Crystal	Space group	Case	Functional	Remark	Result
AlB$_{3}$P$_{4}$	Cm, no. 8	-0.8% biaxial strain in the (010) plane	M06-SX	-	calculated band gap 1.2 eV
Cs$_{2}$NaInI$_{4}$	P2/m, no. 10	+2% biaxial strain in the (001) plane	TASK	doubtful: the run may have ended in a false, metastable or unconverged electronic or spin state	calculated band gap 4.3 eV
BeHg$_{3}$S$_{2}$Se$_{2}$	Fmm2, no. 42	+1% biaxial strain in the (001) plane	SevenNet-0+D3(BJ) (machine-learned potential)	-	energy relative to the unstrained cell 0.710 meV/atom; mean in-plane stress, positive in tension 0.469 GPa
Ba$_{3}$La$_{4}$S$_{9}$	R3, no. 146	-	SevenNet-l3i5 (machine-learned potential)	-	shear modulus (Hill average) 15.07 GPa; Young's modulus (Hill average) 40.77 GPa; elastic constant C11 64.49 GPa; elastic constant C12 42.27 GPa; elastic constant C13 30.57 GPa; elastic constant C33 79.26 GPa
LaBr$_{2}$Cl	Cmcm, no. 63	-	r2SCAN meta-GGA	-	transverse speed of sound in a polycrystal 1.440 km/s; elastic Debye temperature 151.9 K
ordered Mo$_{0.5}$W$_{0.5}$Te$_{2}$	P$\bar{6}$m2, no. 187	1 + 1 superlattice	r²SCAN+rVV10	doubtful	lattice thermal conductivity along the c axis at 300 K 1.665 W/(m K)
Ni6SbAs	Cmmm	-	DFT (PBEsol)	without LO-TO splitting	top optical phonon 284 cm-1
CdZn4SeTe4	Imm2	-	DFT-LDA	-	bulk modulus 56 GPa
Sc$_{2}$TiGaC	P4/mmm, no. 123	-	DFT (PBEsol)	without LO-TO splitting	top optical phonon 621 cm-1
CuAu$_{3}$I$_{4}$	P$\bar{4}$3m, no. 215	-	N12	-	bulk modulus 38 GPa
BaSrCdAs2	Cmc21	-	r2SCAN meta-GGA	-	density 5.280 g/cm³; mean distance to the nearest neighbour 2.930 Å; lattice constant a 4.547 Å; lattice constant b 17.65 Å; lattice constant c 7.635 Å; mean distance from the Cd site to its 4 nearest neighbours 2.795 Å
ordered AgGaS$_{0.5}$Te$_{1.5}$	C2, no. 5	at 3 GPa	HSE06 hybrid DFT	-	calculated smallest direct gap 1.567 eV
TiGaB	P$\bar{6}$m2, no. 187	-1% biaxial strain in the (0001) plane	DFT (PBEsol)	-	volume 12 Å³/atom
AlGa3S4	C2	-	r2SCAN meta-GGA	-	mean distance from the S site to its 4 nearest neighbours 2.506 Å
Ba$_{2}$BiTaO$_{6}$	C2/m, no. 12	+3% biaxial strain in the (100) plane, other dimensions held	r2SCAN meta-GGA	-	lowest optical phonon at the zone centre (negative if imaginary) -108.4 cm⁻¹; mean electronic relative permittivity 5.173; long-wavelength refractive index (mean over directions) 2.275
ordered In$_{0.5}$Ga$_{0.5}$Se$_{0.5}$Te$_{0.5}$	P3m1, no. 156	-	rVV10	-	energy of formation -0.4 eV/atom
cubic MnZrF$_{6}$	-	+1% biaxial strain in the (001) plane	PBE0	-	volume 18 Å³/atom
WNi$_{2}$Al	P6$_{3}$/mmc, no. 194	-	HSE06 hybrid DFT	doubtful: it includes the strain energy of another functional's geometry	energy of formation -0.1 eV/atom
Hf2WAl3	R-3m	-	HISS	-	bulk modulus 161 GPa
HgPbF$_{6}$	R$\bar{3}$, no. 148	-	PET-MAD-S 1.6 (machine-learned potential)	-	lowest optical phonon at the zone centre (negative if imaginary) 65.32 cm⁻¹
TiSn$_{2}$Se$_{6}$	C2/m, no. 12	-	r²SCAN+D3(BJ)	-	lattice constant a 13.86 Å; lattice constant b 3.737 Å; lattice constant c 9.068 Å; density 5.575 g/cm³; mean distance to the nearest neighbour 2.634 Å; β of the conventional cell 105.6 °
PbS$_{2}$	Pa$\bar{3}$, no. 205	-	HSE06 hybrid DFT	-	calculated band gap 1.5 eV
NbZr$_{3}$	Pmm2, no. 25	-	SOGGA	-	density of states within about 0.2 eV of the Fermi level 1.168 states/eV per atom; mean Fermi velocity 3.455 10⁵ m/s
ordered Ga$_{0.25}$Al$_{0.75}$As$_{0.75}$Sb$_{0.25}$	R3m, no. 160	-	DFT (PBEsol)	-	mean electron mass 0.10 m_e